{"compound": "T-phase (P42/nmc) HfO2 (001) film with 6 layers of metal ions and vacuum on both sides", "system": "indexed on a 3.6 × 3.6 × 5.2 Å cell, with 1 HF taken up on each face per 25 Å² cell", "method": "r2SCAN on r2SCAN+rVV10 geometries", "remark": "not checked against measurements; the film left that phase as it relaxed, and what it became depends on the search; sensitive to the arrangement of H", "magnitude of the difference between its faces' vacuum levels [eV]": 0.21}
{"compound": "unsupported 8-cation-layer (110) slab cleaved from ferroelectric o-Hf0.5Zr0.5O2 (Pca21)", "system": "polar axis c, Hf and Zr in alternate planes, with 1 NH3 taken up on each face per 37 Å² cell", "method": "LDA on r2SCAN+rVV10 geometries", "remark": "not checked against measurements; sensitive to the arrangement of H", "magnitude of the difference between its faces' vacuum levels [eV]": 0.01}
{"compound": "freestanding (110)-oriented rutile TiO2 (P42/mnm) film 4 cation layers thick", "system": "2×1 cell, with 1 NH3 taken up on each face per 38 Å² cell", "method": "HSE06 on r2SCAN+rVV10 geometries", "remark": "not checked against measurements; sensitive to the arrangement of H", "magnitude of the difference between its faces' vacuum levels [eV]": 0.00, "change in ionisation energy from the bare film (from the bulk band edge, mean of both faces) [eV]": -1.92}
{"compound": "freestanding (111)-oriented cubic fluorite CeO2 (Fm-3m) film 5 cation layers thick", "system": "with 3 H2O taken up on each face per 51 Å² cell", "method": "r2SCAN+rVV10", "remark": "not checked against measurements; sensitive to the arrangement of H", "magnitude of the difference between its faces' vacuum levels [eV]": 0.43, "change in ionisation energy from the bare film (from the bulk band edge, mean of both faces) [eV]": -0.26}
{"compound": "free-standing ZrO2 slab (parent phase: monoclinic P21/c, orientation: (010), cation layers: 6)", "system": "with 4 H2O taken up on each face per 27 Å² cell", "method": "LDA on r2SCAN+rVV10 geometries", "remark": "not checked against measurements; some molecules are loosely bound and turn easily; sensitive to the arrangement of H", "magnitude of the difference between its faces' vacuum levels [eV]": 0.02}
{"compound": "a free-standing (100) film of 6 cation layers cut from θ (C2/m) Al2O3", "system": "indexed on a 11.8 × 2.9 × 5.6 Å cell, 2×1 cell, with 2 × (O replaced by NH) on each face per 33 Å² cell", "method": "r2SCAN on r2SCAN+rVV10 geometries", "remark": "not checked against measurements; sensitive to the arrangement of H", "magnitude of the difference between its faces' vacuum levels [eV]": 0.00}
{"compound": "6-cation-layer free-standing (10-10) slab of hexagonal wurtzite ZnO (P63mc)", "system": "2×1 cell, with 1 H2O taken up on each face per 34 Å² cell", "method": "PBEsol on r2SCAN+rVV10 geometries", "remark": "not checked against measurements; sensitive to the arrangement of H", "magnitude of the difference between its faces' vacuum levels [eV]": 0.01}
{"compound": "freestanding MgO thin film with (100) surfaces and 8 cation layers derived from the Fm-3m rocksalt structure", "system": "2×2 cell, with 2 NH3 taken up on each face per 35 Å² cell", "method": "r2SCAN on r2SCAN+rVV10 geometries", "remark": "not checked against measurements; sensitive to the arrangement of H", "magnitude of the difference between its faces' vacuum levels [eV]": 0.00}
{"compound": "6-cation-layer free-standing (10-10) slab of hexagonal wurtzite AlN (P63mc)", "system": "2×1 cell, with 2 H2O taken up on each face per 31 Å² cell", "method": "r2SCAN+rVV10", "remark": "not checked against measurements; sensitive to the arrangement of H", "magnitude of the difference between its faces' vacuum levels [eV]": 0.00, "change in ionisation energy from the bare film (from the bulk band edge, mean of both faces) [eV]": 0.82}
{"compound": "freestanding (110)-oriented rutile GeO2 (P42/mnm) film 4 cation layers thick", "system": "2×1 cell, with 1 NH3 taken up on each face per 36 Å² cell", "method": "PBEsol on r2SCAN+rVV10 geometries", "remark": "not checked against measurements; sensitive to the arrangement of H", "magnitude of the difference between its faces' vacuum levels [eV]": 0.00}